First-principles data

Crystal  Symmetry  Case  Theory  Remark  Result
ZrO₂:Al,Ti (P21/c monoclinic), Al on 12.5% and Ti on 6.25% of cation sites, compensating vacancies on 3.12% of O sites  -  no applied stress, one SQS realization with cell contents Zr₂₆Al₄Ti₂O₆₂  hybrid DFT (HSE06)  not checked against measurements  shortest axis of the pseudocubic unit cell 5.109 Å; b_pc (a_pc ≤ b_pc ≤ c_pc) 5.127 Å; largest of the three pseudocubic cell lengths 5.307 Å
wurtzite GaN  P63mc  Cr on Ga's site, charge +1, spin 1, about C3v symmetry, nucleus: N with 1 Cr at 1.88 Å and 3 Ga at 1.99 Å, 1.88 Å from the atom with the most spin, mean of 4 alike  hybrid DFT (HSE06)  -  isotropic part of the nitrogen-14 hyperfine tensor -4.68 MHz; ¹⁴N anisotropic hyperfine constant b (A∥ = a + 2b) -1.07 MHz; C_Q(¹⁴N) 0.07 MHz; site spin magnetisation (Voronoi-cell integration) -0.026 electrons; PAW-sphere s spin population of the atom -0.004 electrons; N_p↑ − N_p↓ in the atom's PAW sphere -0.033 electrons